Compound & Symmetry & Theory & Real part of the relative permittivity at 633 nm & Imaginary part of the dielectric constant at a wavelength of 633 nm \\
\hline
Y3NbN4 & Cmmm & r2SCAN & -1.8 & 3.6 \\
BaHfZnAs3 & P2_1/m & r2SCAN+rVV10 & 5.3 & 9.5 \\
Nd3MnBi5 & P6_3/mcm & r2SCAN+rVV10 & 4.0 & 22 \\
Pd4Pt4Au & I4/mmm & r2SCAN & -18 & 20 \\
ZrMnCoSi2 & I-4m2 & r2SCAN & 1.4 & 23 \\
Sc4ZnSnO & Cmcm & r2SCAN & 0.64 & 16 \\
Sr3Mg2In4 & C2/m & r2SCAN & -4.2 & 19 \\
Nb14WAl & P4/mmm & r2SCAN & -11 & 21 \\